{"formula": "ZnSiP2", "sg": "No. 33", "xc": "PBEsol", "lowest zone-center optical phonon frequency (negative if imaginary) [1/cm]": 81.03}
{"formula": "ordered In0.4Al0.6As0.6Sb0.4", "sg": "No. 160", "xc": "PET-OMat-S (machine-learned potential)", "lowest zone-center optical phonon frequency (negative if imaginary) [1/cm]": 28.76}